Calculated properties

| compound | space group | system | theory | result |
|---|---|---|---|---|
| AgAl<sub>2</sub>S<sub>4</sub> | P-42m | - | DFT (PBEsol) | DOS within ~0.2 eV of E<sub>F</sub> 0.554 states/eV per atom |
| V<sub>2</sub>MoO<sub>8</sub> | Cmm2 | (010) plane strained biaxially by +2%, remaining dimensions unchanged | DFT (PBEsol) | harmonic average of the effective mass of holes over crystal directions 2.028 mₑ; energy relative to the unstrained structure 6.567 meV/atom; average in-plane stress (σ<sub>xx</sub> + σ<sub>yy</sub>)/2 (tensile > 0) 4.274 GPa |